First-principles data

| compound | space group | functional | states at the Fermi level [per eV per atom] |
|---|---|---|---|
| Pd₂SrP₂ | I4/mmm | r2SCAN | 0.36 |